Formula & Space group & System & Functional & Remark & Result \\
\hline
NiSi2 & Fm-3m & isolated [100] nanowire with a diameter of 1.05 nm, made, longitudinal transport at 300 K, one 36-atom Ni12Si24 unit per period & PBEsol on rescaled r2SCAN geometries & not checked against measurements & ballistic conductance for a Fermi level shift of -0.2 eV 7.68 G₀; ballistic conductance for a Fermi level shift of -0.1 eV 5.60 G₀; ballistic conductance for a Fermi level shift of +0.1 eV 6.58 G₀; ballistic conductance for a Fermi level shift of +0.2 eV 7.47 G₀ \\
Cl-terminated Si(100)-(2×1) (one Cl per dimer atom) & - & etch step (*O)2(*SiCl)SiCl + HCl(g) → (*O)(*SiCl)SiCl2 + *OH (HCl breaking the Si-O back bond; O inserted in two of its back bonds), 1.18 nm² supercell & rev-vdW-DF2//r2SCAN+rVV10 & not checked against measurements & reactant adsorption energy (negative if bound) -0.16 eV; reaction energy from separated reactants to product 0.15 eV \\